crystal	space group	case	theory	remark	result	experiment
Mg3TiNi2	Fd-3m	-	r2SCAN meta-GGA	-	bulk modulus K 86 GPa	-
AgMgInTe3	Cm	-	r²SCAN+rVV10	-	lattice contribution to the thermal conductivity along a at 300 K (Boltzmann transport, r2SCAN functional) 1.56 W/mK; b-axis κ_l at T = 300 K obtained by solving the BTE with the r²SCAN functional 1.88 W/mK; r2SCAN BTE lattice thermal conductivity along c at 300 K 1.61 W/mK; Λ at κ_cum/κ_L = 0.5 (r2SCAN phonon BTE, 300 K) 50.0 nm; isotropic average of the lattice thermal conductivity tensor at 300 K without isotopic disorder (phonon Boltzmann equation, r2SCAN meta-GGA) 1.69 W/mK; Γ_4ph/Γ_total of heat-carrying phonons at 300 K (r2SCAN, BTE) 32.2 %	-
Ca2PCl	R-3m	-	r2SCAN meta-GGA	-	formation enthalpy -1.93 eV per atom	-
NbNi5Cu2	I4/mmm	-	r²SCAN, from the Fermi surface	-	mean plasma frequency 3.27 eV	-
LiCa3Te4	Pm-3m	-	G0W0@r²SCAN	-	G0W0/r2SCAN relative band narrowing at E_F 1 %; occupied quasiparticle bandwidth from one-shot GW on r2SCAN 3.52 eV; G0W0 quasiparticle weight at the Fermi level (r2SCAN starting point) 0.58	-
AgMg2InSe4	Pmn21	-	r²SCAN+rVV10	-	volume per atom 26.8 Å^3/atom	-
Ti2C	Fd-3m	-	anisotropic Eliashberg theory in r²SCAN	-	anisotropic Eliashberg Tc with the r2SCAN functional (incl. SOC correction, if any) 0.0 K	-
Ag2InGaS4	I-4	-	derived from AMSET without the carriers' screening of phonons (r²SCAN's bands fitted to HSE06's, with spin-orbit coupling), and from the phonons' Boltzmann equation (r²SCAN)	-	peak n-type ZT at 900 K with the lattice thermal conductivity scaled from 300 K 1.012	-
Ca3IrO6	P21/c	-	r²SCAN with the gap of HSE06, with independent particles	-	imaginary part of the film's refractive index at 193 nm 0.13; Re(ñ) of the film at 193 nm 2.15	-
Lu2MgS4	Pnma	-	Boltzmann equation in r²SCAN	-	ratio of coherence conductivity κ_c to total lattice thermal conductivity κ_L at 300 K (BTE with the r2SCAN functional) 4.50 %; ratio of maximum to minimum directional lattice thermal conductivity at 300 K from the Boltzmann transport equation with the r2SCAN functional 1.57; r2SCAN BTE phonon thermal conductivity κ_ph in the direction of poorest heat conduction at 300 K 2.91 W/mK; mean phonon Γ/ω at 300 K (r2SCAN BTE) 1.76 %; isotropic average of the lattice thermal conductivity at 300 K at the r2SCAN level 3.83 W/mK	-
příbramite (copper antimony diselenide)	-	-	r²SCAN+rVV10	-	volume per atom 23.5 Å^3/atom	-
Ti3CAs	Cmcm	-	r²SCAN with the coupling to phonons	-	γ (r2SCAN, with SOC correction if any) 7.04 mJ/(mol K²)	-
CuMg2GaS4	I-42m	-	B3LYP	-	volume per atom 21.5 Å^3/atom	-
AgCdGaTe3	I-42d	-	r2SCAN meta-GGA	-	formation enthalpy -0.41 eV per atom	-
BaPd3Au2(21-32) surface	P6/mmm	-	r2SCAN meta-GGA	-	E_surf 1.19 J m⁻²	-
Nd2O2Se	P-3m1	-	HSE06+D3	4f moments left out	net magnetic moment μ 0.00 μB per atom	-
delafossite silver indium oxide	-	-	r²SCANh	-	optical permittivity ε_opt 4.74; lowest optical phonon frequency at Γ 81 cm-1; wavenumber of the highest vibrational mode at the Brillouin zone center with TO–LO splitting 654 cm-1	-
Mo	Im-3m	-	r2SCAN meta-GGA	-	r2SCAN resistivity of a square wire of width 8 nm at 300 K, including any spin-orbit correction 14.1 micro-ohm cm; electron mean free time in the Drude model at 300 K 11.9 fs; phonon-limited resistivity at 77 K from the Ziman formula (r2SCAN, including any spin-orbit correction) 0.59 micro-ohm cm; Drude plasma frequency calculated with r2SCAN 8.67 eV; d ln ρ_e-ph/dT at T = 300 K (r2SCAN, SOC-corrected where applicable) 0.381 % per K; resistivity along the most resistive direction divided by that along the least resistive (r²SCAN, any spin-orbit correction included) 1.00	plasma energy 7.5 eV
Na3Lu(PO4)2	Pnnm	-	r²SCAN0	-	optical permittivity ε_opt 2.49; lowest optical phonon frequency at Γ 43 cm-1; wavenumber of the highest vibrational mode at the Brillouin zone center with TO–LO splitting 1239 cm-1	-
Hf4ZnN2	Cmcm	-	r2SCAN meta-GGA	-	calculated band gap 0.00 eV	-
Y2Co2Zn	Immm	-	r2SCAN meta-GGA	-	bulk modulus K 86 GPa	-
Co3Pt5	Cmmm	-	r2SCAN meta-GGA	-	largest atom-resolved magnetic moment 2.24 Bohr magnetons; magnetization 0.85 T; absolute DOS spin polarization at E_F 42 %; energy advantage of parallel spin alignment over the best alternative arrangement 11 meV per magnetic atom	-
MgVO3	Cmcm	-	r2SCAN meta-GGA	-	G 37 GPa; modulus of elasticity in tension 100 GPa	-
CaIn	Pm-3m	spin-orbit: if heavy	isotropic Eliashberg theory in r²SCAN	-	isotropic Eliashberg T_c 0.7 K	-
magnesium metaborate	Pbcn	-	HSE06 hybrid DFT	-	calculated band gap 7.04 eV	-
CuAlGeTe4	I-4	-	r2SCAN meta-GGA	-	volume per atom 29.7 Å^3/atom	-
SiTeS	P21/c	-	r²SCAN+rVV10	-	net magnetic moment μ 0.00 μB per atom	-
Zn3Se2S	Cc	-	r2SCAN meta-GGA	-	bulk modulus K 69 GPa	-
Y2Ni4AlSi3	P-4m2	-	DFT (PBEsol)	-	calculated band gap 0.00 eV	-
AuI2	C2/m	-	r²SCAN+rVV10	-	net magnetic moment μ 0.00 μB per atom	-
TiV2C	Cmmm	-	r²SCAN, from the optical spectrum	-	Drude plasma frequency 3.92 eV	-
crednerite CuMnO2	-	-	r²SCAN+U, with HSE06's ε∞	-	wavenumber of the highest vibrational mode at the Brillouin zone center with TO–LO splitting 747 cm-1; static birefringence 0.935	-